Al/Co-terminated CoAl(110) slab with adsorbed Al(iPr-amd)Cl₂, iPr-amd: N,N'-diisopropylacetamidinate; rev-vdW-DF2 (remark: the program warned about an electronic state); shortest Al–Co bond length between adsorbate and surface: 2.31 Å; shortest Al(adsorbate)–Al(surface) bond length: 2.72 Å; shortest N–Al bond length between adsorbate and surface: 2.16 Å; shortest N–Co bond length between adsorbate and surface: 2.06 Å; shortest H–Co bond length between adsorbate and surface: 1.83 Å; shortest Cl–Co bond length between adsorbate and surface: 2.43 Å